With PET-OMat-S (machine-learned potential), we obtain for Ge1 S1 Sn4 Te4 in R3m, no. 160 a lowest Γ-point phonon frequency excluding acoustic modes (imaginary reported as negative) of 23.55 1/cm.
With PBEsol, we obtain for Bi2 Cl1 La1 O4 in P4/mmm, no. 123 (applied [110]–[001] shear of +1.5%) a lowest Γ-point phonon frequency excluding acoustic modes (imaginary reported as negative) of 51.10 1/cm.
Calculations on trigonal Te in P3221 (-1.6% biaxial strain in the (0001) plane) with rev-vdW-DF2 yield a lowest Γ-point phonon frequency excluding acoustic modes (imaginary reported as negative) of 79.33 1/cm.
With MACE-MPA-0 (machine-learned potential), we obtain for Ag1 Ni2 Sn1 in Pmm2, no. 25 a lowest Γ-point phonon frequency excluding acoustic modes (imaginary reported as negative) of 68.79 1/cm.
With PBE, we obtain for Ti1 W1 in Pm-3m, no. 221 (biaxially strained by -1% in the (001) plane) a lowest Γ-point phonon frequency excluding acoustic modes (imaginary reported as negative) of 240.0 1/cm.
With LDA, we obtain for Mo1 S1 Te1 in R3m, no. 160 (biaxially strained by +3% in the (0001) plane) a lowest Γ-point phonon frequency excluding acoustic modes (imaginary reported as negative) of 162.9 1/cm.
With SevenNet-0 (machine-learned potential), we obtain for hcp Cu in P63/mmc (+0.8% biaxial strain in the (0001) plane) a lowest Γ-point phonon frequency excluding acoustic modes (imaginary reported as negative) of 104.5 1/cm.
Calculations on CoCuAl2 in P4/mmm with WC yield a lowest Γ-point phonon frequency excluding acoustic modes (imaginary reported as negative) of 156.4 1/cm.
With PBEsol, we obtain for Ca2 O6 Sn1 Ti1 in I4/m, no. 87 (lattice parameters set to Pb$_{2}$TiSnO$_{6}$ values) a lowest Γ-point phonon frequency excluding acoustic modes (imaginary reported as negative) of -139.5 1/cm.
Calculations on ScInN2 in R-3m (+3.6% biaxial strain in the (0001) plane) with PBEsol yield a lowest Γ-point phonon frequency excluding acoustic modes (imaginary reported as negative) of 117.8 1/cm.
With PET-OMAD-S (machine-learned potential), we obtain for a sheet of ZrTe2 a lowest Γ-point phonon frequency excluding acoustic modes (imaginary reported as negative) of 99.28 1/cm.
With PBEsol, we obtain for cuprite (cuprous oxide) a lowest Γ-point phonon frequency excluding acoustic modes (imaginary reported as negative) of 66.76 1/cm.
Calculations on cubic silver oxide in Pn-3m, no. 224 with BLYP yield a lowest Γ-point phonon frequency excluding acoustic modes (imaginary reported as negative) of 27.24 1/cm.
With PET-MAD-S 1.6 (machine-learned potential), we obtain for As1 K1 Te2 in P4/mbm, no. 127 a lowest Γ-point phonon frequency excluding acoustic modes (imaginary reported as negative) of -128.8 1/cm.
Calculations on epsilon-gallium selenide with PBE+D4 yield a lowest Γ-point phonon frequency excluding acoustic modes (imaginary reported as negative) of 90.03 1/cm.
Calculations on Ag1 Ni1 in P-6m2, no. 187 with EAM (force field) yield a lowest Γ-point phonon frequency excluding acoustic modes (imaginary reported as negative) of 94.98 1/cm.
With PBEsol, we obtain for Cs2SeBr6 in Fm-3m (-1.2% uniaxial strain along [111]) a lowest Γ-point phonon frequency excluding acoustic modes (imaginary reported as negative) of 37.19 1/cm, a mean electronic dielectric constant ε$_{∞}$ of 4.559, a static refractive index n(0) averaged over directions of 2.135 and a birefringence (n$_{e}$ − n$_{o}$) of 0.023.
Calculations on C1 Mo1 Sn1 Ta1 in Pmm2, no. 25 with PET-OMAD-S (machine-learned potential) yield a lowest Γ-point phonon frequency excluding acoustic modes (imaginary reported as negative) of -65.06 1/cm.
With PBEsol, we obtain for Co1 Mo2 in Fmmm, no. 69 a lowest Γ-point phonon frequency excluding acoustic modes (imaginary reported as negative) of 126.9 1/cm.
Calculations on C15 TaV$_{2}$ in Fd-3m, no. 227 (biaxially strained by +1.2% in the (001) plane) with PBE yield a lowest Γ-point phonon frequency excluding acoustic modes (imaginary reported as negative) of 145.4 1/cm.
Calculations on Se1 Te5 Zn6 in Cm, no. 8 with PBEsol yield a lowest Γ-point phonon frequency excluding acoustic modes (imaginary reported as negative) of 42.03 1/cm.
Calculations on lead zirconate (PbZrO$_{3}$) in Amm2, no. 38 (+3% (100) biaxial strain, out-of-plane dimension fixed) with PET-MAD-S 1.6 (machine-learned potential) yield a lowest Γ-point phonon frequency excluding acoustic modes (imaginary reported as negative) of -68.44 1/cm.
With LDA, we obtain for InAlNSb in P3m1 a lowest Γ-point phonon frequency excluding acoustic modes (imaginary reported as negative) of 62.67 1/cm.
Calculations on Si5 Sn2 in Imma, no. 74 with PET-OMat-S (machine-learned potential) yield a lowest Γ-point phonon frequency excluding acoustic modes (imaginary reported as negative) of 11.45 1/cm.
With PET-OMAD-S (machine-learned potential), we obtain for CsCaIBr2 in P4/mmm a lowest Γ-point phonon frequency excluding acoustic modes (imaginary reported as negative) of -26.03 1/cm.
With PET-OMAD-S (machine-learned potential), we obtain for B1 Ga5 N4 Sb2 in P3m1, no. 156 a lowest Γ-point phonon frequency excluding acoustic modes (imaginary reported as negative) of 26.10 1/cm.
With PBEsol, we obtain for Al1 In1 P2 in P3m1, no. 156 (lattice parameters set to GaAlP$_{2}$ values) a lowest Γ-point phonon frequency excluding acoustic modes (imaginary reported as negative) of 43.78 1/cm and a mean electronic dielectric constant ε$_{∞}$ of 9.109.
Calculations on W3MoS8 in P-6m2 with PBE+D3(BJ) yield a lowest Γ-point phonon frequency excluding acoustic modes (imaginary reported as negative) of 20.44 1/cm and a mean electronic dielectric constant ε$_{∞}$ of 11.92.
Calculations on TaB2 in P6/mmm (on the lattice of VB2) with r2SCAN yield a lowest Γ-point phonon frequency excluding acoustic modes (imaginary reported as negative) of 549.4 1/cm.
Calculations on CsCl-type LiAg in Pm-3m (+2% uniaxial strain along [110]) with PBE yield a lowest Γ-point phonon frequency excluding acoustic modes (imaginary reported as negative) of 303.0 1/cm.
Calculations on Al12 Mo1 Ti2 W1 in P4/mmm, no. 123 with EAM (force field) (remark: doubtful: it relaxed to a cell whose proportions differ from the given one's by over 8%) yield a lowest Γ-point phonon frequency excluding acoustic modes (imaginary reported as negative) of 44.33 1/cm.
With MACE-MPA-0+D3(BJ) (machine-learned potential), we obtain for CaZnO2 in P-4m2 a lowest Γ-point phonon frequency excluding acoustic modes (imaginary reported as negative) of 171.7 1/cm.